Calculated properties

compound	symmetry	case	method	remark	result
Be3ZnSeTe3	Pmm2	-	HSE06	-	calculated band gap 2.21 eV
CsScS2(11-20)	R3m	13.4-Å-thick slab	PET-OMat-S (machine-learned potential)	-	surface energy per unit area 0.28 J/m²
Sn2GeSi	P21/m	-	PBEsol	-	θD^el 276.2 K
SrMnF5	C2/c	-	PBEsol	not the ground state	largest atomic spin magnetic moment 3.308 μ_B
Sc8C2O	C2/m	-	r2SCAN	-	E_form -0.88 eV per atom
Ti7Co3	P63mc	neutral missing Ti atom (site 3 of 3), supercell of 40 atoms, under titanium-rich conditions	r2SCAN	-	E_form 2.14 eV
Ti2NbVO8	Immm	substitutional Ru impurity at the Ti site, site fraction 1/8	vdW-DF2	doubtful: it includes the strain energy of another functional's geometry	substitution energy E_sub 5.76 eV
Sr2H3B5O11	C2	neutral missing B atom (site 3 of 3), supercell size: 42 atoms	HSE06	-	calculated largest spacing between adjacent energy levels near the Fermi level 3.591 eV; calculated gap between the highest occupied and lowest unoccupied levels 2.718 eV; net magnetic moment of the simulation cell (spin only) 1 μ_B; largest atomic spin magnetic moment 0.628 μ_B
V3W3Mo	P-1	-	PBEsol	-	incompressibility 263 GPa
SrPbScBiO6	R3	-	SevenNet-l3i5+D3(BJ) (machine-learned potential)	doubtful: the cell and its end members may not have kept one structure	mixing energy relative to Sr2ScBiO6 and Pb2ScBiO6 in the R-3 structure 0.196 meV per atom
Rb2AgCrCl6	Fm-3m	neutral Ag-on-Cr antisite, supercell size: 40 atoms	r2SCAN	doubtful	net magnetic moment of the simulation cell (spin only) 9.001 μ_B
Ag6Zn6Sn	C2/m	-	OFR2	-	mean density of states in a window of roughly ±0.4 eV centred on EF 0.271 states/eV per atom